{"compound": "LuI2", "space_group": "Fm-3m, cubic", "method": "WC", "remark": "doubtful: it includes the strain energy of another functional's geometry", "formation energy from the elements [eV/atom]": -1.03}
{"compound": "GdGa3O6", "space_group": "Cm, monoclinic", "method": "DFT-PBE", "formation energy from the elements [eV/atom]": -2.18}